crystal & system & functional & remark & minimum segregation energy over all sites, relative to a substitutional site in bulk Rh (negative if bound) [eV] \\
\hline
Ag segregated at the Σ3 (111)[1-10] symmetric tilt grain boundary in fcc Rh & Γ = 1/0.75 atoms/nm² & RPBE & the same calculation in r2SCAN missed its lab check & -0.08 \\